Calculated properties

one-shot HSE06 on r²SCAN+rVV10 orbitals and geometries gives an isolated slab with 6 metal-atom layers built from bulk P21/c HfO2 in the (111) orientation (clean surfaces, 2 Al substituting for Hf and 1 O vacancy per 49 Å² cell, dopants in the subsurface (second) cation layer) (remark: the same calculation in r2SCAN+rVV10 missed its lab check) a segregation energy relative to the film center (negative = favorable) of -0.503 eV per Al.